Calculated properties

Calculations on AgBiOSe (P4/nmm) with r2SCAN yield a CBM effective mass of 0.19 m₀.